According to r2SCAN meta-GGA, Fe2Pd9Sb (P4/mmm) has a V/N of 15.0 Å³ per atom.
According to r²SCAN+rVV10, K₂ThI₄Br₂ (No. 12) has a V/N of 41.7 Å³ per atom.
At the r²SCAN+rVV10 level, C₇H₄ClFO (No. 14) shows a V/N of 11.2 Å³ per atom.
At the r2SCAN meta-GGA level, KZn₂Ge₂ (No. 139) shows a V/N of 20.4 Å³ per atom.
At the r²SCAN+U level, AlCrWO₆ (No. 163) shows a V/N of 9.9 Å³ per atom.
At the r2SCAN meta-GGA level, Ni₃Pt₁₃ (No. 38) shows a V/N of 14.6 Å³ per atom.
According to r²SCAN+rVV10, Cs3Ce3PuSe8 (R-3m) has a V/N of 36.0 Å³ per atom.
At the r²SCAN+rVV10 level, Gd₂(C₃H₂O₆)₃·6H₂O (No. 155) shows a V/N of 10.2 Å³ per atom.
At the r²SCAN+rVV10 level, Sr₄Bi₂Sb (No. 122) shows a V/N of 36.2 Å³ per atom.
At the r2SCAN meta-GGA level, Ra₃OsO₇ (No. 127) shows a V/N of 17.0 Å³ per atom.
At the r2SCAN meta-GGA level, AgAu₅Ga (No. 123) shows a V/N of 18.0 Å³ per atom.
At the r²SCAN+rVV10 level, C₁₁H₈F₇N₂O₃PS (No. 7) shows a V/N of 10.3 Å³ per atom.
According to r2SCAN meta-GGA, BaLa₂Ni₄Ga₂ (No. 12) has a V/N of 20.5 Å³ per atom.
According to r²SCAN+rVV10, NaCaRhCl₆ (No. 163) has a V/N of 24.1 Å³ per atom.
At the r2SCAN meta-GGA level, Hg₃AsS₄Cl (No. 186) shows a V/N of 25.1 Å³ per atom.
According to r²SCAN+rVV10, Pb₅SnBr₁₂ (No. 12) has a V/N of 34.9 Å³ per atom.
At the r2SCAN meta-GGA level, Ni₇Ge₃ (No. 12) shows a V/N of 11.3 Å³ per atom.
According to r²SCAN+rVV10, C28H29ClCuN3O4 (P1) has a V/N of 9.1 Å³ per atom.
According to r2SCAN meta-GGA, La4RuSb (P21/m) has a V/N of 32.1 Å³ per atom.
According to r²SCAN+U+rVV10, K₃Na₃CuBr₈ (No. 12) has a V/N of 30.6 Å³ per atom.
According to r2SCAN meta-GGA, Y₄Ag₂In₅ (No. 10) has a V/N of 25.0 Å³ per atom.
At the r²SCAN+rVV10 level, HgZr2Br4 (C2/m) shows a V/N of 30.0 Å³ per atom.
At the r²SCAN+rVV10 level, C7H12Cl3CuNO (P-1) shows a V/N of 10.8 Å³ per atom.
At the r2SCAN meta-GGA level, CaY3Pd12 (P4/mmm) shows a V/N of 17.2 Å³ per atom.
At the r2SCAN meta-GGA level, full-Heusler ScAu₂Al shows a V/N of 17.6 Å³ per atom.
According to r²SCAN+rVV10, BaGaSb₃ (No. 9) has a V/N of 34.0 Å³ per atom.
According to r2SCAN meta-GGA, Zr₆NiP₂ (No. 189) has a V/N of 18.7 Å³ per atom.
According to r2SCAN meta-GGA, K₂Tl₃OsO₆ (No. 12) has a V/N of 17.4 Å³ per atom.
At the r2SCAN meta-GGA level, RaTcF₆ (No. 166) shows a V/N of 16.0 Å³ per atom.
According to r2SCAN meta-GGA, Ba3Ag4Sn2 (C2/m) has a V/N of 32.2 Å³ per atom.
According to r2SCAN meta-GGA, Yb₂Pd₃AuSi₄ (No. 115) has a V/N of 17.3 Å³ per atom.
At the r2SCAN meta-GGA level, Sc₄TiCu₅ (No. 123) shows a V/N of 16.4 Å³ per atom.